r²SCAN+U gives Ba4Fe2PtO10 (barium iron platinum oxide) in Cmce a nearest neighbours (Fe–O) of 1.81 Å, a nearest neighbours (Pt–O) of 2.01 Å and a nearest neighbours (Ba–O) of 2.62 Å. DFT (r2SCAN) gives Ga8Al3 in C2/m a nearest neighbours (Ga–Ga) of 2.82 Å and a nearest neighbours (Ga–Al) of 2.85 Å. r²SCAN+rVV10 predicts that K2CdGeBr6 in R3 has a nearest neighbours (Cd–Br) of 2.74 Å, a nearest neighbours (Ge–Br) of 2.75 Å and a nearest neighbours (K–Br) of 3.24 Å. DFT (r2SCAN) gives intermetallic LaNb6Sn6 in P6/mmm a nearest neighbours (Nb–Nb) of 2.91 Å, a nearest neighbours (Nb–Sn) of 2.93 Å and a nearest neighbours (La–Sn) of 3.22 Å.